Compound & Space group & Case & Method & Remark & Result \\
\hline
trigonal Fe$_5$Rh intermetallic & #164 & v$_\text{Fe}^{×}$ (site 3 of 3), iron-rich, 36 atoms/cell & r2SCAN & doubtful: it includes the strain energy of another functional's geometry & E$_f$ 1.89 eV \\
tetragonal iron cobalt sulfide (FeCo$_2$S$_4$) & #141 & Fe$_\text{Co}^{×}$, 28-atom host supercell & rMS-RPBEl & - & DOS near E$_F$ (about ±0.4 eV) 0.765 states/eV per atom \\
trigonal ordered Sn$_{0.25}$Ge$_{0.75}$ & #156 & Sn$_\text{Ge}^{×}$ (site 5 of 6), 32-atom host supercell & r2SCAN & - & DOS near E$_F$ (about ±0.4 eV) 0.155 states/eV per atom \\
cubic iron nickel gallium nitride (Fe$_6$NiGaN$_2$) & #225 & Ni$_\text{Ga}^{×}$, 40-atom host supercell & r2SCAN & - & average nearest-neighbor outward relaxation at the defect site -0.021 Å; displacement d$_{max}$ of the most displaced host atom 0.021 Å \\
BaPt2InSn & P21/m & - & SevenNet-0 (machine-learned potential) & - & isotropic shear modulus μ (Hill approximation) 18.16 GPa; modulus of elasticity (Hill average) 50.42 GPa; Hill-averaged Poisson ratio 0.389; polycrystalline longitudinal elastic wave velocity v$_l$ 3.134 km/s; transverse sound velocity v$_t$ of the polycrystalline aggregate 1.338 km/s; elastic-constant Debye temperature T$_D$ 154.2 K \\
stannite CZGeS & - & In$_\text{Zn}$, 1 out of 5 & r2SCAN & - & substitutional energy 1.51 eV \\
tetragonal IrNi$_3$ intermetallic & #123 & (110) surface plane, 9.2 Å thin film & r2SCAN+rVV10 & - & work function Φ 5.17 eV \\
Cr5BSi3 & P63/mcm & - & BEEF-vdW & - & DOS near E$_F$ (about ±0.4 eV) 0.913 states/eV per atom; spin polarisation near the Fermi level -4.07 %; maximum spin magnetic moment on a single atom 0.618 μ_B \\
hexagonal sodium calcium aluminum arsenide (Na$_3$Ca$_3$AlAs$_4$) & #186 & Si$_\text{As}$ (4-fold site), 1 out of 16 & HSE06 & - & calculated largest gap near E$_F$ 1.185 eV; calculated occupied-unoccupied gap 0.000 eV; net spin magnetization integrated over the cell 1 μ_B; maximum spin magnetic moment on a single atom 0.177 μ_B \\
tetragonal TaNb$_6$ intermetallic & #139 & (100) surface plane, 4.9 Å thin film & HISS & - & calculated band-gap energy 0.00 eV \\
orthorhombic ordered BaSe$_{0.5}$Te$_{0.5}$ & #59 & - & HSE06 & - & calculated smallest direct gap 2.431 eV \\
trirutile Ta$_2$VO$_6$ & - & W$_\text{Ta}$, 1 out of 8 & mBEEF & not the ground state; doubtful: it includes the strain energy of another functional's geometry & substitutional energy 3.65 eV \\
tetragonal ordered Sn$_{0.8}$Ge$_{0.2}$Se & #79 & Pb$_\text{Ge}$, 1 out of 4 & PET-OMat-S (machine-learned potential) & - & substitutional energy -0.69 eV \\
tetragonal Ti$_2$TaSn intermetallic & #131 & Hf$_\text{Ti}$, 1 out of 16 & PBEsol & - & substitutional energy 0.17 eV \\
trigonal Y$_3$RuAl$_3$Sn$_2$ intermetallic & #157 & v$_\text{Sn}^{×}$, 27-atom host supercell & HSE06 & - & DOS near E$_F$ (about ±0.4 eV) 0.286 states/eV per atom \\
Ti3Co4Al & P4/mmm & Sn substituting for Al, 1 in 4 & r2SCAN & - & a 4.198 Å; c 5.937 Å; average of the 8 shortest interatomic distances from the doping site 2.638 Å; relative variation of the volume per atom 1.728 % \\
L10 NbIr & - & Cr$_\text{Nb}$, 1 out of 16 & PBEsol & - & DOS near E$_F$ (about ±0.4 eV) 0.782 states/eV per atom \\
Ti4Fe2Ir4Pd2ZnGa3 & Fmm2 & - & HSE06 & - & DOS near E$_F$ (about ±0.4 eV) 0.329 states/eV per atom; spin polarisation near the Fermi level 13.74 %; maximum spin magnetic moment on a single atom 2.717 μ_B \\
tetragonal Ni$_3$CuAl$_2$ intermetallic & #123 & - & PET-OMat-S (machine-learned potential) & without LO-TO splitting & maximum zone-center phonon frequency (no LO-TO splitting) 353 cm-1 \\
AuSnAs & P3m1 & - & r2SCAN & - & a 3.926 Å; c 4.888 Å; theoretical density 9.940 g/cc; average distance from each atom to its closest neighbor 2.730 Å; shortest interatomic distance 2.688 Å \\
Bi2O2Te & I4/mmm & Cl substituting for O, 1 in 10 & HSE06 & doubtful: it includes the strain energy of another functional's geometry & substitutional energy 2.36 eV \\
orthorhombic Li2 Se3 Si1 & #36 & - & PET-OMAD-S (machine-learned potential) & - & isotropic shear modulus μ (Hill approximation) 12.30 GPa; modulus of elasticity (Hill average) 32.62 GPa; maximum phonon frequency at Γ (simulation cell) 467.7 cm-1; Hill-averaged Poisson ratio 0.326; polycrystalline longitudinal elastic wave velocity v$_l$ 3.733 km/s; transverse sound velocity v$_t$ of the polycrystalline aggregate 1.898 km/s \\
W2Mo2STe7 & P3m1 & neutral Te vacancy (site 5 of 7), 36-atom cell, from the pure elements & r2SCAN+rVV10 & doubtful: a reported test of magnetic order or of stability may not show what is said of it & E$_f$ 2.01 eV \\
CaZn2Al2 & Cmme & Tl substituting for Al (5-fold site), 1 in 12 & r2SCAN & - & substitutional energy 0.33 eV \\